According to DFT-LDA, Sn2BiTaO6 in Fm-3m has a mean atomic volume of 14.8 Å^3/atom. According to PET-OMAD-S (machine-learned potential), Nb3Ir in Pm-3n (+2.4% biaxial strain in the (001) plane, other dimensions held) has a strain-induced change in total energy of 27.69 meV atom⁻¹ and an avg. in-plane stress (+ = tension) of 10.54 GPa. According to PET-OMat-S (machine-learned potential), WMoRu6 intermetallic in P-6m2, #187 has an isotropic shear modulus μ (Hill approximation) of 110.1 GPa, an isotropic Young's modulus in the Voigt–Reuss–Hill (VRH) scheme of 289.1 GPa, an elastic tensor component C11 of 392.1 GPa, an elastic tensor component C12 of 192.7 GPa, an elastic tensor component C13 of 168.9 GPa and an elastic tensor component C33 of 475.5 GPa. According to DFT-LDA, a sheet of Sn2S3Se (remark: doubtful: the cells may differ in a second way, such as a distortion that only some of them made, so their differences needn't come from the stated change) has a calculated band gap of 0.93 eV. At the DFT (PBEsol) level, TaCoAl10 intermetallic in R-3, #148 (-0.8% (0001) biaxial strain) shows an out-of-plane strain normal to (0001) of 0.430 %. At the DFT-LDA level, indium(III) sulfide in R-3m, #166 (+1.5% (0001) biaxial strain) shows a strain-induced change in total energy of 4.375 meV atom⁻¹ and an avg. in-plane stress (+ = tension) of 2.163 GPa. According to PBE+D3(BJ), AlGa6N3As4 in R3m, #160 (+2% (0001) biaxial strain) has a strain-induced change in total energy of 7.327 meV atom⁻¹ and an avg. in-plane stress (+ = tension) of 3.100 GPa. According to r2SCAN+D4, Al3BN4 in P-43m has a mean atomic volume of 9.2 Å^3/atom. According to DFT (PBE), Al3GaN2P2 in Pm, #6 has a CBM effective mass of 0.23 m0. At the DFT (PBEsol) level, a sheet of vanadium(III) oxide chloride shows an a-axis lattice constant of 3.274 Å, a lattice parameter b of 3.830 Å, an avg. NN distance rNN of 2.078 Å and a height difference Δz between the highest and lowest atoms of 4.958 Å. According to DFT (PBEsol), zincblende hafnium monocarbide (+1.2% uniaxial strain parallel to [111]) has an a-axis lattice constant of 5.001 Å, a density of 10.12 g/cm^3, an avg. NN distance rNN of 2.163 Å, a distance from hafnium to the closest atom in its first coordination shell of 2.163 Å, a longest Hf–X distance (X = first-shell neighbor) of 2.172 Å and an average transverse strain of -0.417 %. Experimentally, unstrained HfC (NaCl type, Fm-3m) has a density of 12.67 g/cm³ (X-ray density). At the HSE06 hybrid DFT level, zincblende beryllium selenide (-3.6% uniaxial strain parallel to [111]) shows a calculated band gap of 3.15 eV. As measured, unstrained BeSe (F-43m) has a band gap of 4.0 eV. At the PET-OMat-S (machine-learned potential) level, HgMgCa2N2I2 in Cmm2, #35 (remark: without LO-TO splitting) shows a maximum zone-center phonon frequency (no LO-TO splitting) of 529 cm-1. According to DFT (PBE), Al2GaInMg2O8 in Pm, #6 has a calculated direct band gap of 2.748 eV. At the HSEsol level, aluminium vanadate in Cmmm, #65 shows a calculated band gap of 1.47 eV. According to DFT (PBE), NbVNi6 in C2/m (-1% uniaxial strain along [001]) has a N(E) within ~0.2 eV of EF of 0.534 states/eV per atom. At the DFT (PBEsol) level, a sheet of Sc2PCl2I (-1.5% in-plane biaxial strain) shows an ionisation energy of 4.57 eV. According to PET-OMAD-S (machine-learned potential), HfMoN2 (hafnium molybdenum nitride) in P-6m2, #187 has an E_f of -1.08 eV per atom. At the DFT (PBEsol) level, GeSi3O8 in Cmmm, #65 shows a longest Ge–X distance (X = first-shell neighbor) of 1.896 Å. At the DFT (PBEsol) level, NaRhGe3 (sodium rhodium germanide) in I4mm, #107 shows a density of 5.981 g/cm^3, an avg. NN distance rNN of 2.578 Å, an a-axis lattice constant of 4.304 Å, a cell length c of 10.30 Å and an average nearest-neighbor distance at the 17-coordinate Na site of 3.343 Å. According to HSE06 hybrid DFT, Hf2P3I3 in Pm, #6 has a calculated band gap of 0.00 eV. At the DFT (PBEsol) level, Cr2Tl intermetallic in I4/mmm, #139 (-3% (001) biaxial strain) (remark: without LO-TO splitting) shows a maximum zone-center phonon frequency (no LO-TO splitting) of 367 cm-1. According to HSEsol, Zn4SeSTe2 in P2/m, #10 has a calculated band gap of 0.00 eV. According to RPBE, antifluorite sodium sulphide (+1.6% (001) biaxial strain) has a lowest optical phonon frequency at Γ (imaginary shown as negative) of 179.0 cm-1. At the revPBE level, Pt2Ge (platinum germanide) in P63/mmc, #194 (remark: doubtful: it includes the strain energy of another functional's geometry) shows an E_f of -0.22 eV per atom. At the r2SCAN meta-GGA level, Mg2CdZnO4 in Pm (+3.38% shear strain between [001] and [010]) shows a calculated direct band gap of 1.606 eV. At the DFT (PBE) level, Li2HfMoO6 (lithium hafnium molybdenum oxide) in C2, #5 (-0.8% (010) biaxial strain) shows a longest Hf–X distance (X = first-shell neighbor) of 2.122 Å and an out-of-plane strain normal to (010) of 0.296 %. According to PET-OMAD-S (machine-learned potential), Cd4SSe2Te in Cm, #8 has an E_f of -0.52 eV per atom. According to PBE+D3(BJ), ZrPtS4 (zirconium platinum sulfide) in P2/m, #10 has a distance from zirconium to the closest atom in its first coordination shell of 2.545 Å and a longest Zr–X distance (X = first-shell neighbor) of 2.555 Å. According to DFT (PBE), ZrHfGe2O8 in Cm, #8 has an E_f of -2.47 eV per atom. At the PBE+U level, La4CoZnO8 (lanthanum cobalt zinc oxide) in Cmmm, #65 shows a magnetic moment per atom of 0.00 μB/atom. At the rev-vdW-DF2 level, TaWS4 (tantalum tungsten sulfide) in P-6m2, #187 (+3% (0001) biaxial strain) shows a mean atomic volume of 19.7 Å^3/atom.